Simulation summary

Ti/Rh(111) (single adatom, 3% biaxial compression) was studied in RPBE (remark: not checked against measurements), where its hopping diffusion barrier in the easiest direction equals 0.246 eV.
Within RPBE//rev-vdW-DF2, CH2CCH(ads) → CHCCH(ads) + H(ads) on the Ir(100) surface is found to have an activation barrier from the adsorbed reactant of 1.31 eV.
Ni(CH2CHCH2)2 adsorbed on Ni-terminated δ-Ni2Si(100) (axes b < a < c) precovered with 4.8 I per nm² (1.05 nm² cell) was studied in rev-vdW-DF2 (remark: this method missed its lab check on clean surfaces; close to its periodic image, so may depend on the cell's size), where its adsorption energy (negative if bound) equals -1.13 eV.
Within DFT-HSE06, Cd at the Zr position (CdZr) in monoclinic zirconia in P2_1/c (charge -1, spin 1/2, about C1 symmetry, nucleus: Zr with 7 O at 1.99 to 2.32 Å, 4.71 Å from the atom with the most spin) (remark: this charge is never the stable one; the isotropic part is numerically unsure by about 3 MHz; the isotropic part lacks core polarization) is found to have an isotropic ⁹¹Zr hyperfine coupling a of -8.05 MHz.
gaseous Ir(C2H4)2 (name: bis(ethylene)iridium) was studied in binary-encounter-Bethe (BEB) theory on G0W0 levels//ωB97X-D3(BJ) (remark: not checked against measurements), where its total electron-impact ionization cross section at 50 eV equals 19.6 Å², its total electron-impact ionization cross section at 70 eV equals 20.2 Å², its total electron-impact ionization cross section at 100 eV equals 19.3 Å², its total electron-impact ionization cross section at 200 eV equals 15.1 Å², its total electron-impact ionization cross section at 500 eV equals 8.76 Å² and its total electron-impact ionization cross section at 1000 eV equals 5.29 Å².
Within r2SCAN+rVV10, the etch step (*Si)3CH + NF2(g) → (*Si)3C• + NHF2(g) (NF2• taking H) on 4H-SiC(000-1), with one H on each top C atom (0.98 nm² cell) (remark: on the hexagonally stacked one of this polytype's two terraces) is found to have a highest occupied level of the slab (before the step, relative to vacuum) of -4.08 eV, a lowest unoccupied level of the slab (before the step, relative to vacuum) of -1.15 eV and a change in the cell's outward dipole (at the transition state, from the surface before the step) of -0.38 e Å.
a 4-atom Pt cluster on θ-TaN(0001) with a full layer of NH in the sites of the next N was studied in DFT-PBEsol (remark: an idealized termination; the same calculation in r2SCAN+rVV10 missed its lab check; reactions weren't searched for, so a lower one may exist), where its energy of a form that breaks surface bonds, relative to the lowest intact form equals -2.47 eV.
Sc at the Ge position (ScGe) in rutile germanium dioxide in P4_2/mnm (total magnetization (μB): 1 for q = 0, 0 for q = -1) was studied in HISS (remark: such values missed their lab check), where its effective phonon energy (charge 0, along the 0/-1 configuration coordinate) equals 41 meV, its relaxation energy (charge -1, from the geometry of charge 0) equals 1.56 eV, its Huang Rhys factor (charge -1, from the geometry of charge 0) equals 31, its effective phonon energy (charge -1, along the 0/-1 configuration coordinate) equals 45 meV and its emission width at 0 K (electron capture at charge 0) equals 0.67 eV.
Within PBEsol ΔSCF on r2SCAN geometries, an O monovacancy neighboring La at the Zr position (VO–LaZr) in zircon-type ZrSiO4 (charge +1, atom: Zr with 7 O at 2.05 to 2.41 Å, 2.5 Å from the defect) (remark: such values missed their lab check, which had only other elements) is found to have a core-level Zr 3d binding-energy shift (relative to the perfect crystal) of 0.47 eV.
Within PBEsol ΔSCF on r2SCAN+rVV10 geometries, a Ta atom (bonded to 5 O, and to O of the surface) of intact adsorbed Ta(OMe)5 on silanol-terminated SiO2 (α-cristobalite, (101) face) with 4.9 single ≡Si–OH sites per nm² (surface coverage 0.61 nm⁻²) (remark: not checked against measurements; less sure for a transition metal in a compound) is found to have a core-level Ta 4f7/2 binding-energy shift (relative to Ta bonded to 5 O in gaseous Ta(OMe)5) of -0.08 eV.
An O atom (bonded to 1 Ga and 2 Zn; 3.62 Å from the defect) at an O vacancy holding one H (charge +1; as H on metal; the missing O was bonded to 3 Ga; nearest metals Ga at 1.9 Å, Ga at 2.4 Å, Ga at 2.8 Å, Zn at 2.9 Å and Zn at 3.4 Å) in amorphous Ga-Zn oxide (Ga:Zn = 1:1) was studied in LAK on r2SCAN geometries (remark: such values missed their lab check; a learned potential made the glass), where its quadrupole coupling C_Q of ¹⁷O equals -4.04 MHz.
Within RPBE on r2SCAN+rVV10 geometries, a shorted capacitor of wurtzite Al0.67Sc0.33N (0001) between Mo(110) electrodes (8 cation planes thick, ordered alloy with zigzag chains of the rarer cation, bcc Mo strained to fit the film, abrupt single-domain model, with Sc in place of all the outermost cations at its top interface) (remark: not checked against measurements; carriers spilled into the film in r2SCAN+rVV10, so barriers and fields reflect a pinned band edge, not the interface; such voltages were far off in lab checks, mostly with the wrong sign) is found to have a built-in voltage (top electron barrier minus bottom, at zero displacement field) of -0.30 V.
A Zn atom (bonded to 3 O; to 4 O without the defect; 1.78 Å from the defect) at an O vacancy holding one H (charge -1; as H on metal; the missing O was bonded to 2 In and 2 Zn; nearest metals Zn at 1.8 Å, In at 1.9 Å, In at 1.9 Å, Zn at 2.5 Å and Zn at 3.1 Å) in amorphous In-Ga-Zn oxide (In:Ga:Zn = 5:1:6) was studied in DFT-r2SCAN (remark: such values missed their lab check; a learned potential made the glass; the structure isn't a minimum in HSE06; metals trap two of the electrons, and in HSE06 such forms are almost never as stable as charge +1), where its quadrupole coupling C_Q of ⁶⁷Zn equals -10.0 MHz and its field-gradient asymmetry η equals 0.64.
Within HSE06 on r2SCAN geometries, Cu_i at the As core of the perfect 60° dislocation in aluminum arsenide in F-43m (Burgers vector 1/2⟨110⟩, line along ⟨110⟩, glide plane (111), core structure: glide set, with a 5/7 ring and a single period, one defect per 16.1 Å of line) (remark: the same calculation in r2SCAN missed its lab check in Si; includes the potential of a charged line, which depends on the cell) is found to have a binding energy to the dislocation (positive if they attract, Fermi level 0.65 eV above the valence band) of 1.14 eV and a binding energy to the dislocation (positive if they attract, Fermi level 1.65 eV above the valence band) of 1.32 eV.
One Ar atom in a-As2Se3 was studied in transition-state theory on r2SCAN+rVV10 (remark: not checked against measurements; a learned potential made the glass; uncertain by an order of magnitude or more; a real film may be far more permeable; in some cells one of the path's saddles is unconfirmed, so the barrier may be too low, or a lower path may be missing, or the top is approximate, as no saddle converged), where its log10 of the permeability in mol/(m s Pa) (dilute gas, 25 °C, median over 5 cells) equals -31.0, its log10 of the permeability in mol/(m s Pa) (dilute gas, 200 °C, median over 5 cells) equals -24.7 and its log10 of the permeability in mol/(m s Pa) (dilute gas, 400 °C, median over 5 cells) equals -21.5.
Within HSE06 ΔSCF on r2SCAN geometries, the O atom (of those within 4 Å) whose 1s level changes most at an O vacancy (charge +2) in a-InGaZnO (In:Ga:Zn = 4:1:1) (remark: not checked against measurements; a learned potential made the glass; without the cell's charged background, about 0.2 eV higher per unit of positive charge; some sites include a lasting rearrangement of the glass) is found to have a core-level O 1s binding-energy shift (relative to its element's mean in the defect-free film, mean over the 6 sites where it's bonded to 4 In) of 0.32 eV and a core-level O 1s binding-energy shift (relative to its element's mean in the defect-free film, mean over the 4 sites where it's bonded to 1 In, 1 Ga and 1 Zn) of 0.23 eV.
Within DFT-r2SCAN, H-doped InGaZnO4 (R3m, 1% of O sites, 4.9×10²⁰ cm⁻³) (Ga/Zn layer-ordered crystal, charge-neutral dopants repeated periodically, Ga_1Zn_3-coordinated site, cell at the pristine-host r2SCAN lattice, spin-orbit omitted) (remark: not checked against measurements) is found to have a shift of the valence band edge on doping (aligned at the host's cores) of -0.026 eV, a spectral weight kept by the valence band edge of 88 %, a share of the valence band edge on H of 0.0 %, a shift of the conduction band edge on doping (aligned at the host's cores) of 0.062 eV, a spectral weight kept by the conduction band edge of 96 % and a share of the conduction band edge on H of 0.9 %.
An O atom (bonded to 2 In and 1 Zn; 3.17 Å from the defect) at an O vacancy holding one H (charge +1; as H on metal; the missing O was bonded to 1 Ga and 2 Zn; nearest metals Ga at 1.9 Å, Zn at 1.9 Å, Zn at 2.5 Å, Ga at 3.3 Å and Zn at 3.4 Å) in amorphous In-Ga-Zn oxide (In:Ga:Zn = 1:1:2) was studied in DFT-r2SCAN (remark: not checked against measurements; a learned potential made the glass; without the cell's charged background, about 0.2 eV higher per unit of positive charge; with the core hole its sign may differ), where its initial-state O 1s binding-energy shift (relative to its element's mean in the defect-free film) equals -0.72 eV and its initial-state O 1s binding-energy shift (relative to the same atom without the defect) equals 0.05 eV.
Within dielectric-dependent range-separated hybrid r2SCAN, the Zn_Sn–V_S complex in free-standing monolayer 1T-SnS2 (remark: the same atoms are lower as another defect; one charge is never the lowest in HSE06 (negative U); an unsure charge correction; such values missed their lab check) is found to have a transition level above valence band (+2/+1) of 1.23 eV, a transition level below conduction band (+2/+1) of 2.35 eV and a transition level relative to the vacuum level (+2/+1) of -6.80 eV.
Within r2SCAN with half a core hole, an O atom (neighbours In at 2.08 Å (which has 5 O), In at 2.10 Å (6 O), In at 2.24 Å (6 O); 2.49 Å from the defect) at an O vacancy (charge 0; the missing O was bonded to 4 In; nearest metals In at 1.9 Å, In at 2.1 Å, In at 2.2 Å, In at 2.6 Å and In at 3.6 Å) in amorphous In-Ga oxide (In:Ga = 2:1) (1 eV broadening, energy scale calibrated to ZnO's measured peak) (remark: such values missed their lab check; a learned potential made the glass; it may ionize in a larger cell) is found to have an onset of the O K-edge absorption (where the cross-section reaches 0.25 Mb) of 531.04 eV, a centroid of the O K-edge absorption (over 528 to 548 eV) of 538.20 eV, a peak energy of the O K-edge absorption (1st of 3 peaks) of 532.9 eV, a peak energy of the O K-edge absorption (2nd of 3 peaks) of 535.2 eV and a peak energy of the O K-edge absorption (3rd of 3 peaks) of 539.1 eV.
the reaction CH3CH2I* → C2H5* + I* on Ru(0001) precovered with 3.1 Me-amd per nm² (1.59 nm² cell, Me-amd: N,N'-dimethylacetamidinate) was studied in harmonic transition-state theory on RPBE//rev-vdW-DF2, where its log10 of the backward rate constant in s⁻¹ (300 °C, per site at unit coverages) equals 1.4.
the homogeneous gas-phase protolytic reaction between Sn(CH3)I3 and HI producing SnI4 and CH4 was studied in transition-state theory with Eckart tunneling on PBE0-D3(BJ)//ωB97X-D3(BJ) (remark: the same calculation in ωB97M-V missed its lab check on rates), where its log10 of the rate constant in cm³ molecule⁻¹ s⁻¹ (100 °C, high-pressure limit) equals -31.2, its log10 of the rate constant in cm³ molecule⁻¹ s⁻¹ (200 °C, high-pressure limit) equals -27.6, its log10 of the rate constant in cm³ molecule⁻¹ s⁻¹ (300 °C, high-pressure limit) equals -25.2 and its log10 of the rate constant in cm³ molecule⁻¹ s⁻¹ (400 °C, high-pressure limit) equals -23.5.
Fe diffusing by the vacancy mechanism in tantalum carbide in Fm-3m (replacing carbon, with a carbon-site vacancy as its partner) was studied in RPBE on r2SCAN geometries (remark: the same calculation in r2SCAN missed its lab check), where its activation energy of diffusion at a fixed vacancy concentration equals 2.05 eV.
Within DD-r2SCAN, a Fe interstitial defect neighboring a substitutional Ga dopant (Fe_i–Ga_Si) in c-silicon (total magnetization (μB): 4 for q = +1, 3 for q = 0) is found to have a mass-weighted displacement ΔQ between the charge states (+1/0) of 1.42 amu^½ Å and a largest displacement of an atom between the charge states (+1/0) of 0.15 Å.
Within HSE06-D3(BJ)//r2SCAN+rVV10, the reaction Ga* + 3 F* + H(Me2amd)(g) → Ga vacancy + GaF2(Me2amd)(g) + HF(g) (Me2amd = N,N'-dimethylacetamidinate) at a top Ga atom (originally bonded to 6 F) on GaF3 (01-12) facet at its site of sixfold coordination (surface area of 2.01 nm² per cell) (remark: r2SCAN+rVV10 missed its lab check on which materials etch) is found to have an overall reaction energy per atom removed of 3.34 eV.
Within DFT-r2SCAN, In segregant at the Ti-terminated Mo(110)/TiN(111) coincidence interface (most stable solute position, Γ = 1/0.98 atoms/nm², 14:13 interface supercell, twisted by 0.8°, TiN lattice strained 0.2% and -2.7%) (remark: an idealized interface, with no sites tried inside the TiN) is found to have a shortest In-Ti distance from the solute of 2.75 Å, a shortest In-Mo distance from the solute of 2.80 Å, a shortest In-N distance from the solute of 3.75 Å, a Bader charge of the In solute of -0.48 e, a Hirshfeld magnetic moment of the In solute of 0.00 μB and a Voronoi volume of the In solute of 17.1 Å³.
Within LAK on r2SCAN geometries, an O atom (bonded to 1 Ga and 2 Zn; 2.10 Å from the defect) at interstitial H (charge -1; as a hydroxyl; nearest metals Zn at 2.3 Å, Zn at 2.5 Å, Zn at 2.8 Å, Zn at 3.0 Å and Zn at 3.4 Å) in amorphous Ga-Zn oxide (Ga:Zn = 1:5) (remark: such values missed their lab check; a learned potential made the glass; metals trap two of the electrons, and in HSE06 such forms are almost never as stable as charge +1; includes a lasting rearrangement of the glass) is found to have a quadrupole coupling C_Q of ¹⁷O of 4.42 MHz.
interstitial H in amorphous In-Ga-Zn oxide (In:Ga:Zn = 1:2:1) (171-atom sample no. 6, Fermi level at the conduction band minimum, against ½H2) was studied in DFT-HSE06 (remark: a learned potential made the glass; the activation energy is too high, to judge by measurements), where its lowest formation energy plus long-range migration barrier (charge +1) equals 0.14 eV.
Within r2SCAN ΔSCF on r2SCAN+rVV10 geometries, a surface In atom (bonded to 5 O, and to Cl of the adsorbate; 0.8 Å below the adsorbate-free surface's top heavy atom; one of 2 alike) beside reacted SiHCl3 (split into Cl2HSi (on O) and Cl (on In)) on bare bixbyite In2O3(111) (coverage 0.56 per nm²) (remark: its lab check passed, but had no case like this; its calibration, in a metal, may not carry over; other products may be lower) is found to have a core-level In 3d5/2 binding energy (from the vacuum level of the adsorbate-free surface, calibrated to one measured line) of 449.34 eV.
the gas-phase dissociative ionization e⁻ + IrCp(OH2) → Ir(OH2) + Cp⁺ + 2 e⁻ was studied in CCSD(T)//ωB97X-D3(BJ) (remark: not checked against measurements; includes a large, rough spin-orbit shift; a ground state's spin is unsure), where its thermochemical threshold energy at 0 K equals 11.98 eV.
Within DD-PBE0 on HSE06 geometries, Nb at the Hf position neighboring F at the O position (NbHf–FO) in baddeleyite-type hafnium oxide (charge 0, spin 1, on the O site with 3 Hf at a mean 2.08 Å, about C1 symmetry, nucleus: Hf with 7 O at 2.04 to 2.26 Å, 3.33 Å from the atom with the most spin) (remark: hardly checked against measurements for such a metal; the isotropic part lacks core polarization) is found to have an isotropic ¹⁷⁷Hf hyperfine coupling a of 3.65 MHz and an axial ¹⁷⁷Hf hyperfine coupling b (A∥ = a + 2b) of -0.10 MHz.
Within PBEsol ΔSCF on r2SCAN geometries, Y on La's site next to Zr on La's site in hexagonal La2O3 in P-3m1 (charge +1, on the O site with 4 La at 2.37 to 2.45 Å, atom: Y with 7 O at 2.27 to 2.67 Å, part of the defect) (remark: such values missed their lab check, which had only other elements) is found to have a core-level Y 3d binding-energy shift (relative to Y on La's site at charge 0) of -0.06 eV.